Sc6Li2CdGa3 (Immm) by DFT-PBEsol -> polycrystalline longitudinal sound velocity 5.411 km s⁻¹, polycrystalline shear wave velocity 3.161 km s⁻¹, Debye temperature from elastic wave velocities 391.4 K
Cd2HgS2Se (R3m, rhombohedral) by HISS+SOC -> V/N 26.2 Å^3/atom